First-principles data

Crystal  Space group  Case  Functional  Mean surface energy [J/m²]  Mean tensile surface stress averaged over directions [N/m]
SrAu2Sn2  No. 129  (001) slab, Sr-terminated, with Sn beneath and, on the other side, Au-terminated, with 2 Sn beneath  r2SCAN  0.87  -0.3